First-principles data

[PBE] SnSi7C8 (R3m), +1% biaxial strain in the (0001) plane: electron effective mass = 0.45 electron masses
[PBE+D3(BJ)] Hf2SSe3 (P3m1, No. 156) (remark: doubtful: the gap is so narrow that the bands may be inverted): electron effective mass = 0.44 electron masses
[LDA] lithium cadmium fluoride LiCdF3 (Pm-3m, No. 221): electron effective mass = 0.28 electron masses
[PBEsol] NaHZnSiO4 (P212121, No. 19), +1.5% biaxial strain in the (100) plane: electron effective mass = 0.44 electron masses
[PBEsol] gallium aluminum nitride GaAl2N3 (Cm, No. 8), +0.75% biaxial strain in the (010) plane: electron effective mass = 0.26 electron masses
[optB88-vdW] Zn6SSe5 (Cm, No. 8): electron effective mass = 0.10 electron masses
[LDA] AlSe (aluminum monoselenide), two-dimensional crystal, +0.75% uniaxial strain along a shortest lattice vector: electron effective mass = 0.34 electron masses
[rev-vdW-DF2] orthorhombic lanthanum dititanate (Cmc21, No. 36), -1.5% biaxial strain in the (001) plane: electron effective mass = 1.73 electron masses
[r2SCAN] Cs4SeS4 (P-43m, No. 215): electron effective mass = 2.38 electron masses
[PBE] BaTiO2S (P4/mmm, No. 123), on the lattice of PbTiO2S: electron effective mass = 0.43 electron masses
[PBEsol] YScIn2N4 (Cm), +3% shear strain between [001] and [010]: electron effective mass = 0.16 electron masses
[PBE] tin zirconium titanium oxide Sn2ZrTiO6 (Pmm2, No. 25), +3% uniaxial strain along [001]: electron effective mass = 0.34 electron masses
[PBEsol] Sc2GeHfO7 (Cm, No. 8): electron effective mass = 1.51 electron masses
[PBE] Hf3N4 (Fd-3m): electron effective mass = 0.28 electron masses
[WC] Ga2AlSbAs2 (I-4m2, No. 119) (remark: doubtful: the gap is so narrow that the bands may be inverted): electron effective mass = 0.03 electron masses
[PBE] RbKLa2S4 (C2/m) (remark: doubtful): electron effective mass = 0.74 electron masses
[r2SCAN] Hf3TiO8 (Pm-3m): electron effective mass = 1.76 electron masses
[rVV10] strontium calcium telluride SrCaTe2 (P4/mmm, No. 123) (remark: doubtful): electron effective mass = 0.35 electron masses
[PBEsol] anatase hafnia (I41/amd, No. 141): electron effective mass = 0.58 electron masses
[SCAN] scandium gallium aluminum nitride ScGa2Al2N5 (R3m, No. 160), at 5 GPa (remark: doubtful): electron effective mass = 0.26 electron masses
[PBEsol] scandium indium nitride Sc2InN3 (P-3m1, No. 164), +1% uniaxial strain along [0001]: electron effective mass = 0.48 electron masses
[vdW-DF-cx] LaYAl2O6 (P4/mmm), +1.5% shear strain between [110] and [001]: electron effective mass = 0.50 electron masses
[PBEsol] SnMgGe2N4 (Cm), +2.4% biaxial strain in the (001) plane (remark: doubtful: the k-points may have missed a band edge, or a crossing of bands): electron effective mass = 0.65 electron masses
[PBE+D3(BJ)] cadmium gallium tin oxide Cd3Ga2SnO8 (Cm, No. 8), +2.4% biaxial strain in the (001) plane, other dimensions held: electron effective mass = 0.14 electron masses
[GLLB-SC] AgGaTe2 (silver gallium telluride) (I-42d, No. 122): electron effective mass = 0.06 electron masses
[GFN1-xTB (tight binding)] Ag2BrI (C2/m, No. 12): electron effective mass = 0.42 electron masses
[vdW-DF-C09] Mg2GeO2Se2 (Cm, No. 8), -4.5% uniaxial strain along [010], other dimensions held: electron effective mass = 0.27 electron masses
[TPSS] barium molybdenum sulfide BaMoS4 (I41/a, No. 88), -2% uniaxial strain along [001]: electron effective mass = 1.25 electron masses
[PBEsol] HfZrO4 (HZO) (Pc, No. 7), -4.5% biaxial strain in the (001) plane, other dimensions held: electron effective mass = 1.02 electron masses
[PBEsol] GaAl2As3 (Imm2), -3.6% uniaxial strain along [100] (remark: doubtful): electron effective mass = 0.33 electron masses
[rVV10] GeSb2S2Te2, sheet (remark: doubtful): electron effective mass = 0.12 electron masses
[revTPSS] indium gallium aluminum oxide InGa2AlO6 (R3, No. 146), -1.2% biaxial strain in the (0001) plane: electron effective mass = 0.24 electron masses